{"compound": "Sn3Pb2S2Se3", "space_group": "Imm2, orthorhombic", "method": "HSE", "remark": "doubtful: the cell and its end members may not have kept one structure", "enthalpy of mixing ΔH_mix from the Immm end members Pb5S2Se3 and Sn5S2Se3 [meV/atom]": 0.411}